DFT results

Q: What does DD-PBE0 on HSE06 geometries give for the Ta–Sc complex (TaHf–ScHf) in polar orthorhombic hafnia (space group Pca2₁, no. 29) (charge -1, spin 1/2, about C1 symmetry, nucleus: Hf with 7 O at 2.04 to 2.23 Å, 3.45 Å from the atom with the most spin) (remark: the electron may be partly the host's own)?
A: The net unpaired spin inside the atomic Voronoi polyhedron is 0.006 electrons.

Q: What does PBE0-D3(BJ)//ωB97X-D3(BJ) give for the gas-phase ion-pair formation e⁻ + YCp2(SH) → YCp(SH)⁺ + Cp⁻ + e⁻ (remark: not checked against measurements)?
A: The thermodynamic energy threshold E_thr at 0 K is 8.23 eV.

Task: estimate the r²SCAN+rVV10 result for the band of the antisymmetric C-H stretch of CH3 bonded to N (the higher in wavenumber of 2 such; one mode per cell) at the reacting site after the step Si-H* + Hf(NEtMe)4 → Si-Hf(NEtMe)3* + HNEtMe on (2×1)-reconstructed Si(100) surface with each dimer atom capped by a single H (simulation cell of 1.2 nm²) (remark: not checked against measurements; the product may have lower forms).
Answer: infrared band strength per cell for out-of-plane polarisation 0.2 km/mol

Task: estimate the r2SCAN result for an O atom (bonded to 3 In at 2.09 to 2.28 Å) in amorphous mixed oxide of indium, gallium and zinc in the atomic proportions 1:3:6 (undefected host, quenched structure no. 8) (remark: such values missed their lab check; a learned potential made the glass).
Answer: NQCC C_Q for ¹⁷O 5.34 MHz and quadrupole asymmetry parameter η 0.68

Q: What does r²SCAN molecular dynamics give for the recoil ejection of Si from the surface of bare 4H-SiC(11-20) (Si sitting 0.23 Å below the top atom, 3-fold coordinated to substrate C, kicked straight out along the normal, lateral cell area 1.07 nm², 0 K) (remark: not checked against measurements)?
A: The estimated outward kinetic energy Ek retained by the silicon atom after ejection by a recoil of 14 eV is 0.67 eV and the estimated outward kinetic energy Ek retained by the silicon atom after ejection by a recoil of 15.64 eV is 2.54 eV.

Task: estimate the r²SCAN+rVV10 with HSE06 band edges result for Al-site Ag (AgAl) in AlIn₃As₄ (space group P4̄3m, no. 215) (ordered phase of the alloy).
Answer: highest stable charge state 0.00 e and lowest stable charge state q -2 e

Q: What does rev-vdW-DF2 give for SiH2CH3 adsorbed on Ni/Si-terminated NiSi(111) precovered with 0.6 iPr-dad per nm² (1.54 nm² cell, iPr-dad: 1,4-diisopropyl-1,4-diazabutadiene)?
A: The shortest adsorbate-surface Si-Si bond length is 2.36 Å, the internal C-H bond length of the adsorbate is 1.10 Å, the internal C-Si bond length of the adsorbate is 1.89 Å and the internal Si-H bond length of the adsorbate is 1.50 Å.

Task: estimate the RPBE on r²SCAN geometries result for vacancy-mediated migration of Mn in vanadium nitride (space group P6̄m2, no. 187) (replacing vanadium, with a vanadium-site vacancy as its partner) (remark: the same calculation in r2SCAN missed its lab check).
Answer: Ea for diffusion at constant cv 2.21 eV

Q: What does r²SCAN+rVV10 give for planar-constrained hexagonal h-ZnO with 16.7% of the cations replaced by Na and 16.7% by Y (0 GPa, Zn₃₂Na₈Y₈O₄₈ quasirandom supercell, single configuration) (remark: not checked against measurements)?
A: The energy relative to the wurtzite phase is 32.7 meV per formula unit.

Task: estimate the r²SCAN+rVV10 on rev-vdW-DF2 geometries result for an ordered monolayer of the phosphonic acid C6H2F5O3P (R-PO(OH)2 → RPO3H* + ½ H2, R = pentafluorophenyl) on bare (111)-oriented gold surface (molecular coverage 2.75 nm⁻², 1 per periodic cell) (remark: not checked against measurements; without the herringbone reconstruction).
Answer: reaction energy per molecule relative to the uncoated surface and gas-phase molecules (negative = favorable) -0.83 eV and work function of the surface without the monolayer 5.28 eV

Task: estimate the r2SCAN result for oxygen vacancy with incorporated nitrogen near the interface between amorphous HfO₂ and the amorphous SiO₂ beneath it (z = 2.7 Å into amorphous HfO₂, with z = 0 at interface 1) (remark: one site in one model; includes a wider rearrangement of the stack; a lower structure may be missing; not checked against measurements).
Answer: energy of reaction for passivation, atoms referenced to N₂ molecules, Fermi energy at midgap of a-HfO₂ (negative = exothermic) 0.15 eV and reaction energy of passivation by NH₃ with release of 3/2 H₂, Fermi level at midgap of amorphous HfO₂ (negative = exothermic) 1.14 eV

Task: estimate the r²SCAN+rVV10//rev-vdW-DF2 result for the reaction MoI* + H* → Mo* + HI* on Mo/Si-terminated tetragonal MoSi2(110) (remark: the same calculation in rev-vdW-DF2 missed its lab check; no saddle, and the path may rise further; the top lies below the separated reactants or products).
Answer: proposed-path barrier height with the reactants adsorbed far apart as the zero of energy 1.88 eV

Task: estimate the r2SCAN result for an added Cu atom in CoSi2 (space group Fm-3m) (having taken the site of one Co, which it pushed off).
Answer: relaxation volume V_rel calculated with a supercell of 192 lattice sites 6.5 Å^3, d_min(defect–Si) 2.39 Å and QTAIM charge of the Cu defect atom -0.73 e

Q: What does rev-vdW-DF2 give for the band of the bend of CH bonded to two C (the 6th highest in wavenumber of 9 such; one mode per cell) at the reacting site after the step O-H* + SiPh(OMe)3 → O-SiPh(OMe)2* + MeOH on hydroxylated α-Al2O3(0001), with 15.3 bridging OH per nm² (1.4 nm² cell) (remark: such values missed their lab check in r2SCAN+rVV10; the product may have lower forms)?
A: The vibrational frequency in the harmonic approximation is 903 1/cm.

Q: What does r²SCAN+rVV10 give for the band of the Si-O stretch of OH bonded to Si (the higher in wavenumber of 2 such; one mode per cell) at the reacting site before the step Hf-O-H* + SiMe3(NMe2) → Hf-O-SiMe3* + HNMe2 (earlier: HfCl4 binds at O-H and loses Cl as HCl, then H2O replaces the grafted group's Cl with OH, releasing HCl (three times)) on α-cristobalite SiO₂(101) surface with 4.9 single silanol groups per nm² (simulation cell of 1.6 nm²) (remark: such values missed their lab check in r2SCAN+rVV10)?
A: The vibrational frequency in the harmonic approximation is 960 1/cm and the harmonic freq. (deuterated, H → D) is 958 1/cm.

Q: What does LAK + defect scattering theory give for the vacancy–Ru complex (v(Al)–Ruᵢ) in Al₃Ni₂ (space group P3̄m1, no. 164) (vacancy on the 1a Al site, in a hole beside the vacant site) (remark: not checked against measurements)?
A: The direction-averaged residual resistivity per atomic percent in the dilute limit is 34.5 μΩ cm per at.%.

Q: What does RPBE-D3//r²SCAN+rVV10 give for HfCp(NMe2)3 adsorbed on Ge(100)-(2×1), with one OH and one H on each dimer, and every OH on the same side of the row (not dissociated, surface concentration 0.78E14 cm-2) (remark: not checked against measurements; partly dissociated, with a bond stretched by over 18%; at best metastable, as a reacted form is lower in r2SCAN+rVV10)?
A: The adsorption energy (negative if bound) is -0.65 eV.

Q: What does r²SCAN with HSE06 band edges give for Zr-site Ag (AgZr) in PZT 50/50 (space group R3m, no. 160) (remark: a charge may not be stable; a further charge may be stable)?
A: The highest stable charge state is 4 e.

Q: What does ωB97M-V/SMD//B3LYP-D4 give for the aqueous cleavage of the Zr-N bond of ZrF3-NHZr(OH)3 (a cluster model of the oxidised surface of a nitride of Zr) by F⁻ (3 further explicit waters, etchant at 1 mol/L, a path on which the metal first binds the new group) (remark: this method missed its lab check; the change with temperature is unreliable; the metal has fewer neighbors than in many solids, so may react far more easily than its film; the metal may hold too few waters; ωB97M-V's barriers on metals are below measured ones; forms with a further bridge, which can be much lower, were left out)?
A: The largest free energy barrier at 80 °C measured from the reactants or any preceding minimum is 77.4 kJ mol⁻¹ and the log10 of the Eyring rate constant per bond (s⁻¹) at 80 °C and 1 M etchant is 1.4.

Q: What does PBEsol on r²SCAN geometries give for Re impurity in divanadium nitride (space group P3̄1m, no. 162) (chemical potentials bounded by the elemental phases or spontaneous vacancy formation, competing compounds not considered) (remark: not checked against measurements)?
A: The Q_int (equilibrium, V-rich, from the most stable site) is 6.13 eV and the Q_int (equilibrium, N-rich, from the most stable site) is 7.82 eV.

Task: estimate the PBEsol + Landauer transport result for Ag at the Σ3 (112)[1-10] symmetric tilt grain boundary in fcc Ir (substituting for Ir, 2.76 solute atoms per nm²) (remark: the same calculation in r2SCAN missed its lab check on pure metals' clean boundaries; may not be converged).
Answer: solute contribution to the specific grain boundary resistance 0.080 fΩ m², area-normalized resistance 0.642 fΩ m², electron reflection coefficient R (mean) 56.4 % and ballistic Landauer conductance per unit area 0.8780 ×10¹⁵ S/m²

Task: estimate the HSE06-D3(BJ)//r²SCAN+rVV10 result for the etch step (*C)3CH + HCl(g) → (*C)3CCl + H2(g) (HCl replacing H) on H-terminated diamond(111), one H per top-layer C atom (in-plane cell area of 0.88 nm²) (remark: its k-points omit Γ, so the gap may be too wide; the saddle may be that of another motion).
Answer: calculated E_gap (thin slab, incl. surface states, TS) 1.35 eV

Q: What does rev-vdW-DF2 give for the TS for inward diffusion of P at Pd(100) (P coverage 1.6 atoms/nm², between the most stable surface site and the most stable subsurface site up to 2.15 Å deep) (remark: the saddle leads to a state with a displaced host atom)?
A: The shortest d(P–Pd) is 2.18 Å.

Task: estimate the HSE06 result for a V_O complex with 2 N replacing 2 neighboring O, near the a-La₂O₃/a-SiO₂ interface (z = 0.5 Å into amorphous La₂O₃, with z = 0 at interface 1) (remark: one site in one model).
Answer: total spin magnetisation in charge state +1 1 Bohr magnetons and peak single-atom spin from Hirshfeld population analysis, on O, in the +1 charge state 0.47 Bohr magnetons